DFT results

At the PBEsol ΔSCF on HSE06 geometries level, a Zr atom (bonded to 1 F at 2.13 Å and 6 O at 2.13 to 2.34 Å; bonded to the added F; 1.6 Å into the orthorhombic Hf0.5Zr0.5O2 from the interface) at an O vacancy with added F (charge 0; spin moment 1 μB; 0.7 Å into the orthorhombic Hf0.5Zr0.5O2 from the interface) in a stack of orthorhombic Hf0.5Zr0.5O2(100) on amorphous SiO2 (remark: atoms' shifts narrowly missed their lab check; one small model of the interface; the alloy is an ordered stand-in) shows an initial-state part of the Zr 3d shift (relative to the mean line inside the orthorhombic Hf0.5Zr0.5O2 without the defect) of -0.39 eV and a final-state (screening) part of the Zr 3d shift (relative to the mean line inside the orthorhombic Hf0.5Zr0.5O2 without the defect) of -0.77 eV.